First-principles data

Crystal & Case & Method & Remark & Outward kinetic energy left to the ZnCl once it has escaped (estimated after a recoil of 13.2 eV) [eV] \\
\hline
OH-bearing amorphous InGaZnO$_4$ in reconstructed form, with OH exchanged for Cl at 6.9 per nm² & recoil ejection of ZnCl from the surface, kick away from the surface along its normal, on ZnCl as a whole incl. bridging ligands, 3 Zn-O, 1 Zn-Cl and 2 Cl-Zn anchoring bonds, Zn 1.70 Å below the topmost atom, 1.16 nm² cell, 0 K & r2SCAN molecular dynamics & not checked against measurements; a learned potential made the glass & 0.68 \\